With PET-OMat-S (machine-learned potential), we obtain for SrCoRuGe2 [I-4m2] a shear modulus (Hill average) of 48.61 GPa, a Young's modulus (Hill average) of 119.7 GPa, an elastic constant C11 of 156.0 GPa, an elastic constant C12 of 52.33 GPa, an elastic constant C13 of 50.23 GPa and an elastic constant C33 of 82.67 GPa.

With r2SCAN meta-GGA, we obtain for the (110) surface of Mo4Cr [I4/m] (14.6 Å film) a surface energy of 3.32 J/m².

With MS1, we obtain for iridium on the silicon site (site 2 of 2) in silica [C2/c] (on 1 of 18 sublattice sites) a net spin moment of the cell of 1 μB and a largest spin moment on one atom of 0.585 μB.

With DFT (PBEsol), we obtain for Ga2RuY6 [P-62m] a volume of 24.7 Å³ per atom.

With r2SCAN+D3(BJ)+SOC, we obtain for neutral antisite tungsten on the titanium sublattice in MoTiW2S8 [P3m1] (calculated in a cell of 48 atoms) a density of states within about 0.4 eV of the Fermi level of 0.168 states/eV per atom.

With DFT (PBEsol), we obtain for calcium on the sodium site in AgNa2P [Cmcm] (on 1 of 16 sublattice sites) a substitution energy of -0.65 eV.

With DFT-LDA, we obtain for the (010) surface plane of Al3AgTi2 [Cmmm] (18.6-Å-thick slab) a density of states within about 0.2 eV of the Fermi level of 0.675 states/eV per atom.

With HSE06 hybrid DFT, we obtain for vanadium on the calcium site in monoclinic CaGe2O5 (on 1 of 4 sublattice sites) a lattice constant a of 6.472 Å, a lattice constant b of 8.777 Å, a lattice constant c of 6.900 Å, a mean distance from the doped site to its 7 nearest neighbours of 2.378 Å and a change in volume per atom of -1.977 %.

With PBEsol+SOC, we obtain for carbon on the nitrogen site in ULi2N2 [P-3m1] (on 1 of 18 sublattice sites) (remark: doubtful) a density of states within about 0.4 eV of the Fermi level of 0.818 states/eV per atom, a net spin moment of the cell of 10.24 μB, a largest spin moment on one atom of 1.142 μB and a largest orbital moment on one atom, in size of 1.377 μB.

With r2SCAN meta-GGA, we obtain for the (100) surface plane of Mo5V2 [C2/m] (9.6-Å-thick slab) a density of states within about 0.2 eV of the Fermi level of 0.850 states/eV per atom.

With DFT (PBEsol), we obtain for the (010) surface plane of Ag2Te3 [Immm] (4.3-Å-thick slab) a surface energy of 0.55 J/m².

With rVV10, we obtain for MoNbS2Se2 [Imm2] a density of states within about 0.4 eV of the Fermi level of 0.409 states/eV per atom.